First-principles data

ligand-exchange pathway from CrO2Cl2 + SiH2I2 to CrO2ClI + SiH2ClI in the gas phase | ωB97X-D3(BJ) | Cr–Cl bond distance (reacting bond, first reactant) 2.11 angstrom | Mayer's bond order for the reacting chromium-chlorine bond in the first-listed reactant 1.05 | net charge on the Cr atom in reactant 1 by Hirshfeld partitioning 0.70 e | length of the silicon–iodine bond that reacts in the second reactant 2.41 angstrom | MBO(Si–I) for the reacting bond in the second reactant 1.18 | Hirshfeld charge on Si in the second reactant 0.24 e